First-principles data

## Ba1 O4 Y2 (#227), Rb(Ba), 1/8 substitution
r2SCAN meta-GGA results
calculated widest gap near the Fermi level: 3.927 eV
calculated gap between filled and empty levels: 0.000 eV